Calculated properties

Task: estimate the rev-vdW-DF2 result for Ca2AuN in Cmcm (remark: doubtful: it includes the strain energy of another functional's geometry).
Answer: E<sub>f</sub> -0.92 eV atom⁻¹

Task: estimate the r²SCAN result for the (100) surface of epsilon-Cu3Sn in Pmmn (8.5 Å film).
Answer: work function φ 4.65 eV

Q: What does PBE give for a (010) slab of orthorhombic AuCuSn<sub>8</sub> in C222, #21 (5.9 Å film)?
A: The surface formation energy is 0.27 J m⁻².

Q: What does r²SCAN give for a (010) slab of orthorhombic Fe<sub>3</sub>CoPdNi in Amm2, #38 (5.5 Å film) (remark: doubtful: it includes the strain energy of another functional's geometry)?
A: The surface formation energy is 2.24 J m⁻².

Task: estimate the r2SCAN+D3(BJ) result for a sheet of MoSTe in P63mc (3 layers).
Answer: calculated bandgap 0.00 eV

Task: estimate the MACE-MPA-0 (machine-learned potential) result for luzonite-type AlGa<sub>3</sub>As<sub>4</sub>.
Answer: alloy formation enthalpy from the F-43m parent compounds AlAs and GaAs -1.264 meV atom⁻¹

Task: estimate the PBE result for a freestanding sheet of GeSb<sub>2</sub>Se<sub>2</sub>Te<sub>2</sub> (remark: doubtful).
Answer: VBM depth below vacuum 5.80 eV

Q: What does PBE give for a (10-10) slab of anti-CdI2-type tantalum hemicarbide (5.4 Å film)?
A: The surface formation energy is 3.49 J m⁻².